At the rev-vdW-DF2 level, Sr3AuN (Pm-3m) shows a calculated bandgap of 0.0 eV.
According to TASK, InFeB2O6 (R-3) (-2% uniaxial strain along [11-20]) (remark: not the ground state) has a largest local magnetic moment (spin contribution) of 4.316 Bohr magnetons.
According to PBEsol, rhombohedral Ca$_2$SSe (R-3m, rhombohedral) (+1.5% biaxial (0001) strain at constant perpendicular cell length) has a static dielectric constant κ of 13.
At the PET-OMat-S (machine-learned potential) level, ZnO (+4.5% [0001]/[1-100] shear strain) shows an energy difference ΔE with respect to the unstrained lattice of 3.213 meV per atom and a σ$_{shear}$ of 1.777 GPa.
At the r2SCAN level, tetragonal CuNa$_2$AsSe$_4$ (I-42m, tetragonal) (remark: without LO-TO splitting) shows an ω$_{max}$(Γ) of 272 cm^-1.
At the r2SCAN level, Cd2MgS3 (P63mc) shows a minimum optical phonon frequency ω$_{min}$ at the Γ point (imaginary modes negative) of 28.01 cm^-1, a lattice thermal conductivity at 300 K, averaged over x, y and z of 10.43 W/mK, an in-plane (⊥ c) lattice thermal conductivity at 300 K of 11.93 W/mK, a κ$_L$ along the c axis at 300 K of 7.431 W/mK and an average κ$_L$ at 300 K (isotopically pure) of 10.82 W/mK.
According to r2SCAN, BaSr3Ni4Si4 (I4mm) (at 2 GPa) has a calculated bandgap of 0.0 eV.
According to HSE06, cubic Co$_3$HfB (Pm-3m, cubic) has an average DOS within approximately ±0.2 eV of the Fermi level of 0.093 states/eV per atom, a shear modulus (VRH average) of 122.9 GPa, an E$_{Hill}$ of 315.9 GPa, an elastic constant C$_{11}$ of 474.2 GPa, an elastic constant C$_{12}$ of 131.1 GPa and an elastic constant C$_{44}$ of 98.02 GPa.
At the r2SCAN level, rhombohedral SnPbS$_2$ (R-3m, rhombohedral) shows a ΔH$_f$ of -0.5 eV/atom.
At the r2SCAN level, LiNaNb2S6 (Pmm2) shows a ΔH$_f$ of -1.1 eV/atom.
At the r2SCAN level, tetragonal Au$_8$FeMnSc$_2$ (I4/mmm, tetragonal) shows a magnetization M of 0.6 μB/atom.
According to r2SCAN, cubic Bi$_4$PtPd$_3$Lu$_4$ (P-43m, cubic) has a minimum optical phonon frequency ω$_{min}$ at the Γ point (imaginary modes negative) of 75.20 cm^-1.
At the PBEsol level, orthorhombic Tl$_2$GeClBr$_3$ (Immm, orthorhombic) shows a calculated lowest direct band-gap energy E$_{dir}$ of 0.912 eV.
According to HSE06, rhombohedral ScBiSbInO$_6$ (R3, rhombohedral) has a calculated bandgap of 3.9 eV.
According to r2SCAN, orthorhombic ZrHfO$_4$ (Pmmn, orthorhombic) (+0.75% [010]/[100] shear strain) has an energy difference ΔE with respect to the unstrained lattice of 0.349 meV per atom and a σ$_{shear}$ of 1.332 GPa.
According to r2SCAN, monoclinic HfCs$_2$Cl$_4$Br$_2$ (C2/m, monoclinic) has a ΔH$_f$ of -2.2 eV/atom.
At the HSE06 level, rhombohedral In$_2$B$_2$P$_3$Sb (R3m, rhombohedral) (remark: doubtful) shows a calculated lowest direct band-gap energy E$_{dir}$ of 0.359 eV.
According to HSE06, orthorhombic AlRu$_3$Ti$_4$ (Pmmm, orthorhombic) has a calculated bandgap of 0.0 eV.
According to PBEsol, tetragonal ZnPt$_4$Ag$_3$ (I4/mmm, tetragonal) (lattice parameters set to Mg$_3$Pt$_4$Zn values) has a minimum optical phonon frequency ω$_{min}$ at the Γ point (imaginary modes negative) of 83.55 cm^-1.
According to PET-MAD-S 1.6 (machine-learned potential), orthorhombic NbTaP$_2$ (Pmm2, orthorhombic) has a cell volume per atom of 16 A^3/atom.
According to r²SCAN+D3(BJ), rhombohedral Ir$_4$Se$_3$SF$_4$ (R3m, rhombohedral) has a conduction-band effective mass of 1.08 m_0.
At the PBEsol level, monoclinic Al$_2$In$_4$NSbAs$_4$ (Pm, monoclinic) shows a cell volume per atom of 25 A^3/atom.
According to HSE06, monoclinic GaIn$_3$As$_3$Sb (Pm, monoclinic) has a cell volume per atom of 29 A^3/atom.
According to r2SCAN, rhombohedral Al$_4$PAs$_3$ (R3m, rhombohedral) has a minimum optical phonon frequency ω$_{min}$ at the Γ point (imaginary modes negative) of 64.80 cm^-1, a lattice thermal conductivity at 300 K, averaged over x, y and z of 59.82 W/mK, an in-plane (⊥ c) lattice thermal conductivity at 300 K of 67.18 W/mK and an average κ$_L$ at 300 K (isotopically pure) of 59.82 W/mK.